First-principles data

[AMSET without the carriers' screening of phonons (r²SCAN's bands fitted to HSE06's, with spin-orbit coupling)] Au₂InAlTe₄ (I222), temperature: 600, bands: hse06, carriers: holes, doping: 19: hole mobility at 600 K (AMSET) = 15 cm2/V·s, AMSET-calculated p-type mobility at 600 K along the axis with the second-highest mobility = 13 cm2/V·s, Fröhlich scattering fraction for holes in the impurity-free crystal at 600 K = 78 %, Fröhlich scattering rate for holes in the pristine material at 600 K = 96.4 per ps, hole mobility at p = 10¹⁹ cm⁻³ and 600 K (AMSET) = 12 cm2/V·s, σ (p = 10¹⁹ cm⁻³, 600 K, AMSET) = 19 S/cm
[AMSET without the carriers' screening of phonons (r²SCAN's bands fitted to HSE06's, with spin-orbit coupling)] YBiO₄ (P2/c): hole mobility at 600 K (AMSET) = 0.0 cm2/V·s, maximum p-type power factor at 600 K from AMSET = 1.6 μW/(cm K²), Seebeck coefficient calculated with AMSET at 600 K and a hole concentration of 10¹⁹ cm⁻³ = 536 μV/K, p-type zT_max at 600 K for an assumed κ_lat = 0.09, AMSET-calculated p-type mobility at 600 K along the axis with the second-highest mobility = 0.0 cm2/V·s, Fröhlich scattering rate for holes in the pristine material at 600 K = 796.1 per ps